Within HSE06, Si on Ga's site with added H near the interface of Al2O3 on Al0.25Ga0.75N(0001) (3.4 Å into the Al0.25Ga0.75N from its (0001) gallium-face interface with Al2O3 (interface 1)) (remark: one site in one model; the passivant doesn't stay bonded at the defect; this method missed its lab check) is found to have a transition level above valence band of Al0.25Ga0.75N (+2/0) of 2.63 eV.